Simulation summary

## gas-phase dissociation MoO2EtCl⁺ → MoO2Et⁺ + Cl
ωB97M-V//ωB97X-D3(BJ) results
remark: not checked against measurements
dissociation energy at 0 K: 2.56 eV